{"compound": "a-InGaZnO₄ cooled at a rate of 3 × 10¹² K/s", "system": "O atom (bonded to 3 In and 1 Ga; 2.79 Å from the defect) at an O vacancy (charge 0; the missing O was bonded to 2 In and 1 Ga; nearest metals In at 1.4 Å, In at 2.3 Å, Ga at 2.4 Å, In at 3.1 Å and Zn at 3.2 Å)", "method": "r2SCAN meta-GGA", "remark": "such values missed their lab check; a learned potential made the glass", "quadrupole coupling C_Q of ¹⁷O [MHz]": 4.06, "field-gradient asymmetry η": 0.05}
{"compound": "amorphous phase of In-Ga-Zn-O with 3:2:1 cation stoichiometry", "system": "O atom (bonded to 1 In and 2 Ga; 3.22 Å from the defect) at an O vacancy holding one H (charge +1; as H on metal; the missing O was bonded to 4 In; nearest metals In at 2.0 Å, In at 2.2 Å, In at 2.2 Å, In at 2.3 Å and Ga at 3.3 Å)", "method": "r2SCAN meta-GGA", "remark": "such values missed their lab check; a learned potential made the glass", "quadrupole coupling C_Q of ¹⁷O [MHz]": 4.09, "field-gradient asymmetry η": 0.62}
{"compound": "wurtzite zinc oxide", "system": "Al-Ag pair (Al_{Zn}–Ag_{Zn}), charge 0, C1 symmetry, local vibrational mode: the 3rd highest of 8", "method": "r2SCAN meta-GGA", "share of the mode's kinetic energy (on the defect's Al)": 0.36, "share of the mode's kinetic energy (on an O 1.80 Å from the defect's Al)": 0.26, "share of the mode's kinetic energy (on an O 1.79 Å from the defect's Al, the higher in share of 2 such)": 0.17, "share of the mode's kinetic energy (on an O 1.79 Å from the defect's Al, the lower in share of 2 such)": 0.13, "angle of the motion from the c axis (for the defect's Al) [degrees]": 25}
{"compound": "single S-for-Si substitution 0.4 Å under the terminating Sc plane of ScSi(010)", "system": "axis convention c < a < b, S does not stay on the substitutional site", "method": "RPBE on rescaled rev-vdW-DF2 geometries", "remark": "the same calculation in rev-vdW-DF2 missed its lab check on pure metals", "substitution energy (S taken from gaseous H2S minus H2, Si returned to solid Si) [eV]": -1.37}
{"compound": "a shorted capacitor of polar (Pca21) Hf0.5Zr0.5O2 (001) between Rh(111) electrodes", "system": "8 cation planes thick, ordered alloy, fcc Rh strained to fit the film, abrupt single-domain model, polarization counted from cubic fluorite", "method": "TASK on r2SCAN+rVV10 geometries", "remark": "the same calculation in r2SCAN+rVV10 missed its lab check; the electrode is strained by up to 5.4%; includes any change in the interface's bonding", "change in the electron barrier on polarization switching (pointing away from the electrode minus toward it) [eV]": -0.62}
{"compound": "elementary step H₂O* → OH* + H* on C₆H₆-covered Mo(110) with 1.7 preadsorbed C₆H₆ per nm²", "system": "surface cell area 1.75 nm²", "method": "rev-vdW-DF2", "remark": "not checked against measurements", "reaction energy (each species adsorbed separately) [eV]": -1.38}
{"compound": "tetragonal-phase (P4mm) PbTiO₃(001) with NbO₂-terminated SrNbO₃(001) top and bottom contacts shorted together", "system": "17 cation planes thick, ending in PbO, cubic perovskite SrNbO3 strained to fit the film, started as one domain, polarity named as it started, at the interface that the polarization points toward", "method": "r2SCAN+rVV10", "remark": "not checked against measurements; the film split into two opposed domains, so its polarization and field are only means; the relaxation didn't fully converge; the film reconstructed here", "areal density of contacts from the film's O to the electrode's Nb [per nm²]": 6.6, "shortest length of contacts from the film's O to the electrode's Nb [Å]": 1.89, "mean length of contacts from the film's O to the electrode's Nb [Å]": 1.89, "areal density of contacts from the film's Pb to the electrode's Nb [per nm²]": 26.6, "shortest length of contacts from the film's Pb to the electrode's Nb [Å]": 3.65, "mean length of contacts from the film's Pb to the electrode's Nb [Å]": 3.65}
{"compound": "6-atom Mg cluster on the unpassivated (001) surface of β-Mo₂N-type tetragonal W₂N", "system": "lowest-energy 2D structure, lying flat", "method": "DFT (PBEsol)", "remark": "the surface is metastable, as it has a lower form", "shortest Mg-Mg distance within the cluster [Å]": 3.01, "shortest distance to a surface N atom [Å]": 2.11, "net Bader charge on the cluster [e]": 6.66, "net Hirshfeld spin moment on the cluster [μB]": 0.0, "adhesion energy against the free cluster frozen in this shape (positive if bound) [eV]": 12.68}
{"compound": "In at the Σ19 (331)[1-10] symmetric tilt grain boundary in fcc Cu", "system": "most stable site, one solute atom per 1.11 nm²", "method": "r2SCAN meta-GGA", "shortest In-Cu distance from the solute [Å]": 2.47, "Bader charge of the In solute [e]": 0.46, "Voronoi volume of the In solute [Å³]": 14.3}
{"compound": "monoclinic zirconia", "system": "vacancy-Nb pair (V_{O}–Nb_{Zr}), charge -1, spin 1, on the O site with 4 Zr at a mean 2.21 Å, about C1 symmetry, nucleus: O with 3 Zr at 2.17 to 2.19 Å and 1 Nb at 2.24 Å, 2.24 Å from the atom with the most spin", "method": "PBEsol on HSE06 geometries", "isotropic ¹⁷O hyperfine coupling a [MHz]": 1.50, "axial ¹⁷O hyperfine coupling b (A∥ = a + 2b) [MHz]": 1.91, "quadrupole coupling eQVzz/h of ¹⁷O [MHz]": 0.71, "net spin on the atom (in its Voronoi cell) [electrons]": 0.069}
{"compound": "α-quartz silica", "space_group": "P3₂21, no. 154", "system": "Sn-Al pair (Sn_{Si}–Al_{Si}), charge 0, spin 1/2, about C1 symmetry, nucleus: O with 1 Al at 1.82 Å and 1 Sn at 1.98 Å, with the most spin", "method": "r2SCAN on HSE06 geometries", "remark": "HSE06, which gave the structure, may spread the hole too far", "quadrupole coupling eQVzz/h of ¹⁷O [MHz]": -8.74, "net spin on the atom (in its Voronoi cell) [electrons]": 0.635}
{"compound": "non-defective Si-O bond near the SiO₂-on-Si₀.₅Ge₀.₅(001) interface (Si₀.₅Ge₀.₅ strained to Si)", "system": "0.6 Å into the Si0.5Ge0.5 from interface 1, total charge 0, reaction: Si-O + H2O → Si-OH + H-O", "method": "r2SCAN+rVV10", "remark": "one path at one site in one model; not checked against measurements", "energy of the initial state relative to the neutral site alone and H2O in the gas [eV]": -0.28, "energy of the transition state relative to the neutral site alone and H2O in the gas [eV]": 1.34, "energy of the final state relative to the neutral site alone and H2O in the gas [eV]": 0.79}